Calculated properties

formula	case	functional	share of the named motion in the band [%]
alpha-cristobalite SiO2 (101) surface carrying 4.9 × 10¹⁴ single silanols/cm²	band of the bend of OH bonded to Ta (mixed with the antisymmetric Ta-O stretch of OH bonded to Ta; the 3rd highest in wavenumber of 3 such; one mode per cell) at the reacting site before the step Ta-O-H* + HfCl4 → Ta-O-HfCl3* + HCl (earlier: TaCl5 binds at O-H and loses Cl as HCl, then H2O replaces the grafted group's Cl with OH, releasing HCl (four times)), cell area 1.6 nm²	r2SCAN+rVV10	54